Calculated properties

| formula | symmetry | functional | result |
|---|---|---|---|
| GdFe4P12 | Im-3 | r²SCAN | ωp 1.45 eV; root-mean-square Fermi velocity 2.11 ×10⁵ m/s; ρ·λ 56.6 ×10⁻¹⁶ Ω m²; spin polarisation of the current 17 % |
| cubic Au₄BiSb | F-43m | r²SCAN | ωp 4.68 eV; root-mean-square Fermi velocity 8.59 ×10⁵ m/s; ρ·λ 20.3 ×10⁻¹⁶ Ω m² |
| Mg3Cu2 | P-3m1 | r²SCAN | ωp 7.14 eV; root-mean-square Fermi velocity 8.81 ×10⁵ m/s; ρ·λ 9.02 ×10⁻¹⁶ Ω m²; minimum plasma energy ħω_p 7.12 eV; largest principal plasma frequency 7.16 eV; resistivity–mean free path product along the best axis 8.75 ×10⁻¹⁶ Ω m² |
| orthorhombic Zr₆Ru₅Zn | Immm | r²SCAN | ωp 3.17 eV; root-mean-square Fermi velocity 4.39 ×10⁵ m/s; ρ·λ 23.9 ×10⁻¹⁶ Ω m²; minimum plasma energy ħω_p 2.98 eV; largest principal plasma frequency 3.45 eV; resistivity–mean free path product along the best axis 20.6 ×10⁻¹⁶ Ω m² |